Computed values

With DFT-HSE06, we obtain for rhombohedral Sr₃(BO₃)₂ (strontium orthoborate) (space group R-3c, no. 167) a calculated least direct gap of 6.32 eV and a calculated band gap with spin-orbit coupling of 6.29 eV.
Calculations on orthorhombic LiCaBi (space group Pnma, no. 62) with DFT-r2SCAN yield a bulk modulus of 34 GPa.
With DFT-r2SCAN, we obtain for the (101) face of tetragonal Rb₄PaO₅ (space group I4, no. 79) a surface energy of 0.4 J/m².
With DFT-r2SCAN, we obtain for monoclinic CoV₂S₄ (space group C2/m, no. 12) a net magnetic moment of 0.1 μB per atom.
Calculations on Sr6MnSc(BO3)6 (space group P-1) with Boltzmann equation in r2SCAN+U (remark: without scattering by spins) yield a ratio of the best direction's lattice thermal conductivity to the worst's at 300 K by the Boltzmann equation in r2SCAN+U of 1.24, a lattice thermal conductivity in its worst direction at 300 K by the Boltzmann equation in r2SCAN+U of 2.11 W/(m K) and a mean lattice thermal conductivity in r2SCAN+U at 300 K of 2.30 W/(m K).
With DFT-HSE06, we obtain for defect chalcopyrite Hg₂SnSe₄ a formation energy of -0.4 eV per atom.
Calculations on hexagonal Al₅C₃N (space group P6₃/mmc, no. 194) with DFT-HSE06 yield a lattice thermal conductivity along a at 300 K by the Boltzmann equation in HSE06 of 18.08 W/(m K), a lattice thermal conductivity along b at 300 K by the Boltzmann equation in HSE06 of 18.08 W/(m K), a lattice thermal conductivity along c at 300 K by the Boltzmann equation in HSE06 of 16.31 W/(m K), a free path beyond which half of the heat is carried at 300 K by the Boltzmann equation in HSE06 of 32.7 nm, a mean lattice thermal conductivity with one isotope of each element at 300 K by the Boltzmann equation in HSE06 of 17.56 W/(m K) and a share of the heat-carrying phonons' scattering that is by four-phonon collisions at 300 K by the Boltzmann equation in HSE06 of 4.2 %.
Calculations on tetragonal Na₃Cd₅ (space group I-4m2, no. 119) with r2SCAN+rVV10 yield a width of the hyperbolic range of photon energy of 0.00 eV, a chroma C* of 2, a lightness L* of 91, a redness a* of 1, a yellowness b* of 1 and a least plasma energy over polarisations of 3.44 eV.